Simulation summary

dielectric-dependent PBE0 gives the 4H-SiC–a-Zn₀.₉Zr₀.₁O₁.₁ interface (remark: a learned potential made the glass) a theoretical forbidden gap width of the dielectric of 3.317 eV.

r2SCAN+rVV10 predicts that cubic zinc selenide (110) covered by η′-Cu₆Sn₅(100) (remark: this method failed a lab check: work of separation) has an ideal work of separation of 0.65 J/m^2.

DFT (r2SCAN) gives the Re₃Ru/a-ZrO₂ interface (remark: a learned potential made the glass; this method failed a lab check: effective work function on HfO₂) an effective gate work function φm,eff of 4.346 eV.

r2SCAN+rVV10 gives tetragonal thulium oxyiodide (001) covered by monoclinic lithium orthotantalate (001) an ideal work of separation of 0.26 J/m^2, a shortest distance across the interface of 3.40 Å and a potential step due to the interface dipole of 0.25 eV.

DFT (r2SCAN) gives the gallium phosphide (100)/HfSn interface an interfacial energy of 0.43 J/m^2.

r2SCAN with HSE06 band edges gives Ir on 6H-SiC(0001) (remark: this method failed its lab check) an n-type barrier height of 1.94 eV and a p-type barrier height of 0.97 eV. Measurements on Ir on SiC (4H) find a Schottky barrier for electrons of 1.46 eV (298 K, as-deposited contact, zero-bias apparent barrier, I-V).

r2SCAN+rVV10 gives monoclinic Ba₂ZnO₃(001) covered by pyrite-type copper disulfide (100) (remark: this method failed a lab check: work of separation) an ideal work of separation of 0.73 J/m^2.

hybrid DFT (HSE06) predicts that the chalcopyrite silver indium telluride (001)/tetragonal HgCdTe₂(001) [zincblende (100)] interface (remark: not checked against measurements) has a valence band step from HgCdTe₂ to AgInTe₂ of 0.19 eV and a conduction band step from HgCdTe₂ to AgInTe₂ of 0.54 eV.

DFT (r2SCAN) gives Sn in place of Si at the interface of NiSi(001) on Si(001) (1.12×10¹⁴ per cm²) (remark: the contact is strongly strained; an idealized interface; this method failed its lab check) an energy difference ΔE for Si-site substitution in bulk-like Si, measured from the main interface site of 0.68 eV, an energy change on moving the dopant from the main interface site to the Si lattice site in the seventh atomic layer on the Si side of 0.62 eV, a solute energy relative to the main interface site (Si site, third atomic layer on the Si side) of 0.37 eV, a site energy when replacing a host atom in the second silicon atomic layer, with the main interface site taken as zero of 0.14 eV, an energy with respect to the main interfacial site when replacing Si in the first atomic layer of silicon of 0.00 eV and an E_rel (Si site, NiSi atomic layer 2, main interface site = 0) of 0.12 eV.

r2SCAN+rVV10 with HSE06 band edges predicts that a cubic HoTl(100)/B1 potassium iodide (100) Schottky contact (remark: this method failed a lab check: a barrier's change between two metals on one substrate; 4f levels left out) has an n-type barrier height of 0.28 eV and a p-type barrier height of 4.43 eV.

r2SCAN+rVV10 predicts that tetragonal tungsten disilicide (001) covered by hexagonal technetium(0001) has an ideal work of separation of 4.73 J/m^2, a shortest distance across the interface of 2.34 Å and a work function difference (Tc minus WSi₂) of 0.23 eV.

DFT (r2SCAN) predicts that the 3C-SiC(110)/ScRh₃ interface has an interfacial energy of 1.17 J/m^2.